Calculated properties

According to r2SCAN+rVV10//rev-vdW-DF2, SiN* on Si-terminated t-WSi2(112) (remark: the same calculation in rev-vdW-DF2 missed its lab check; the surface itself rearranges) has a formation energy (against NH3(g), SiH4(g) and H2(g)) of -0.10 eV.

According to rev-vdW-DF2, RuH on Ru(0001) (remark: this method missed its lab check) has a formation energy (against Ru(s) and H2(g)) of 0.96 eV.